DFT results

According to r2SCAN+rVV10, one HCl molecule in hydrogenated a-SiCN containing 21 atom % H (Si46N32C26H28 supercell) (at one cell's bottleneck, in a ring of 10 Si, 6 C and 4 N atoms, centred 1.77 Å from the nearest atom of the undisturbed glass, closest contact H to H 1.42 Å, at the transition state) (remark: the glass is a bond-switching model; for the intact gas, which may also react with the glass) has a highest harmonic frequency from the guest-only partial Hessian of 2420 cm^-1, a 2nd highest harmonic normal-mode frequency of the gas species with the glass network fixed of 480 cm^-1, a harmonic vibrational frequency of the guest's 3rd highest mode with the glass atoms frozen of 450 cm^-1, a rigid-host harmonic frequency ω of guest mode 4 (in descending order of frequency) of 240 cm^-1 and a rigid-host harmonic frequency ω of guest mode 5 (in descending order of frequency) of 110 cm^-1.
According to r2SCAN+rVV10, one N2 molecule in amorphous TiSi2O6 (at one cell's lowest site, centred 3.13 Å from the nearest atom of the undisturbed glass, closest contact N to O 3.10 Å, at rest) (remark: a learned potential made the glass) has a highest harmonic frequency from the guest-only partial Hessian of 2500 cm^-1, a 2nd highest harmonic normal-mode frequency of the gas species with the glass network fixed of 110 cm^-1, a harmonic vibrational frequency of the guest's 3rd highest mode with the glass atoms frozen of 80 cm^-1, a rigid-host harmonic frequency ω of guest mode 4 (in descending order of frequency) of 80 cm^-1, a rigid-host harmonic frequency ω of guest mode 5 (in descending order of frequency) of 60 cm^-1 and a rigid-host harmonic frequency ω of guest mode 6 (in descending order of frequency) of 50 cm^-1.
According to r2SCAN+rVV10, one H2O molecule in Y2Si2O7 in the amorphous state (at one cell's bottleneck, in a ring of 3 Y, 3 Si and 6 O atoms, centred 1.95 Å from the nearest atom of the undisturbed glass, closest contact H to O 1.47 Å, at the transition state) (remark: a learned potential made the glass; for the intact gas, which may also react with the glass; a lower path may be missing) has a rigid-host harmonic frequency ω of guest mode 7 (in descending order of frequency) of 410 cm^-1 and a rigid-host harmonic frequency ω of guest mode 8 (in descending order of frequency) of 370 cm^-1.
According to r2SCAN+rVV10, one H2 molecule in CaMgSi2O6 in the amorphous state (static, min.-energy site, 1 cell, d(center–nearest atom) = 2.4 Å in pristine glass, min. contact d(H···O) = 2.18 Å) (remark: a learned potential made the glass) has a highest harmonic frequency from the guest-only partial Hessian of 4290 cm^-1, a 2nd highest harmonic normal-mode frequency of the gas species with the glass network fixed of 710 cm^-1, a harmonic vibrational frequency of the guest's 3rd highest mode with the glass atoms frozen of 510 cm^-1, a rigid-host harmonic frequency ω of guest mode 4 (in descending order of frequency) of 490 cm^-1, a rigid-host harmonic frequency ω of guest mode 5 (in descending order of frequency) of 320 cm^-1 and a rigid-host harmonic frequency ω of guest mode 6 (in descending order of frequency) of 180 cm^-1.
At the r2SCAN+rVV10 level, one NH3 molecule in As2Se3 in the amorphous state (at the transition state in the bottleneck of one simulation cell, centered 2.03 Å from the nearest atom of the unperturbed glass, shortest contact H···Se 2.57 Å) (remark: a learned potential made the glass; a lower path may be missing) shows a highest harmonic frequency from the guest-only partial Hessian of 3550 cm^-1, a 2nd highest harmonic normal-mode frequency of the gas species with the glass network fixed of 3530 cm^-1, a harmonic vibrational frequency of the guest's 3rd highest mode with the glass atoms frozen of 3400 cm^-1, a rigid-host harmonic frequency ω of guest mode 4 (in descending order of frequency) of 1610 cm^-1, a rigid-host harmonic frequency ω of guest mode 5 (in descending order of frequency) of 1580 cm^-1 and a rigid-host harmonic frequency ω of guest mode 6 (in descending order of frequency) of 1000 cm^-1.
At the r2SCAN+rVV10 level, one H2 molecule in GeSe in the amorphous state (static, min.-energy site, 1 cell, d(center–nearest atom) = 2.36 Å in pristine glass, min. contact d(H···Se) = 2.84 Å) (remark: a learned potential made the glass; bonds of the glass change) shows a highest harmonic frequency from the guest-only partial Hessian of 4280 cm^-1, a 2nd highest harmonic normal-mode frequency of the gas species with the glass network fixed of 420 cm^-1, a harmonic vibrational frequency of the guest's 3rd highest mode with the glass atoms frozen of 300 cm^-1, a rigid-host harmonic frequency ω of guest mode 4 (in descending order of frequency) of 260 cm^-1, a rigid-host harmonic frequency ω of guest mode 5 (in descending order of frequency) of 240 cm^-1 and a rigid-host harmonic frequency ω of guest mode 6 (in descending order of frequency) of 180 cm^-1.
At the r2SCAN+rVV10 level, one He atom in MgSiO3 in the amorphous state (at one cell's bottleneck, in a ring of 2 Mg, 3 Si and 5 O atoms, centred 1.82 Å from the nearest atom of the undisturbed glass, closest contact He to Mg 1.88 Å, at the transition state) (remark: a learned potential made the glass) shows a highest harmonic frequency from the guest-only partial Hessian of 590 cm^-1 and a 2nd highest harmonic normal-mode frequency of the gas species with the glass network fixed of 540 cm^-1.